Al(Me-AMD)Cl2 adsorbed on Al/Ir-terminated IrAl(110), Me-amd: N,N'-dimethylacetamidinate | optB88-vdW//rev-vdW-DF2 (remark: the same calculation in rev-vdW-DF2 missed its lab check on binding energies) | G_ads (harmonic), 10 Pa, 200 °C: -0.45 eV | G_ads (harmonic), 10 Pa, 300 °C: -0.11 eV | G_ads (harmonic), 10 Pa, 400 °C: 0.23 eV
SiH4 adsorbed on the Ni/Si-terminated NiSi(111) surface | rev-vdW-DF2 (remark: this method missed its lab check on binding energies) | G_ads (harmonic), 10 Pa, 200 °C: 0.67 eV | G_ads (harmonic), 10 Pa, 300 °C: 0.85 eV | G_ads (harmonic), 10 Pa, 400 °C: 1.03 eV
adsorbed cyclopentadiene (C5H6) on Ir(211) | RPBE//rev-vdW-DF2 (remark: the same calculation in rev-vdW-DF2 missed its lab check on binding energies) | G_ads (harmonic), 10 Pa, 200 °C: -0.69 eV | G_ads (harmonic), 10 Pa, 300 °C: -0.41 eV | G_ads (harmonic), 10 Pa, 400 °C: -0.13 eV
MoOF_ads on molybdenum (321) | optB88-vdW//rev-vdW-DF2 (remark: the same calculation in rev-vdW-DF2 missed its lab check on binding energies) | G_ads (harmonic), 10 Pa, 200 °C: -4.86 eV | G_ads (harmonic), 10 Pa, 300 °C: -4.57 eV | G_ads (harmonic), 10 Pa, 400 °C: -4.27 eV
C2H2 adsorbed on Al/Ni-terminated NiAl(110) | RPBE//rev-vdW-DF2 (remark: the same calculation in rev-vdW-DF2 missed its lab check on binding energies) | G_ads (harmonic), 10 Pa, 200 °C: -0.20 eV | G_ads (harmonic), 10 Pa, 300 °C: 0.06 eV | G_ads (harmonic), 10 Pa, 400 °C: 0.31 eV
TaI3 adsorbed on Si-terminated TaSi2(10-12) | r2SCAN+rVV10//rev-vdW-DF2 (remark: the same calculation in rev-vdW-DF2 missed its lab check on binding energies; the surface itself rearranges) | G_ads (harmonic), 10 Pa, 200 °C: -3.67 eV | G_ads (harmonic), 10 Pa, 300 °C: -3.36 eV | G_ads (harmonic), 10 Pa, 400 °C: -3.06 eV
I2 adsorbed on Al-terminated γ-TiAl(110) | rev-vdW-DF2 (remark: this method missed its lab check on binding energies) | G_ads (harmonic), 10 Pa, 200 °C: -0.14 eV | G_ads (harmonic), 10 Pa, 300 °C: 0.09 eV | G_ads (harmonic), 10 Pa, 400 °C: 0.32 eV
CH3NH2 adsorption on Ni-terminated δ-Ni2Si(100), axes ordered b < a < c | RPBE//rev-vdW-DF2 (remark: the same calculation in rev-vdW-DF2 missed its lab check on binding energies) | G_ads (harmonic), 10 Pa, 200 °C: 0.38 eV | G_ads (harmonic), 10 Pa, 300 °C: 0.62 eV | G_ads (harmonic), 10 Pa, 400 °C: 0.86 eV